Within PBEsol, the O_i[0] defect in Ge3Si2C3 (P3m1, no. 156) (pure-element reservoirs, 32-atom supercell) (remark: doubtful: it includes the strain energy of another functional's geometry) is found to have an E_f of -1.93 eV.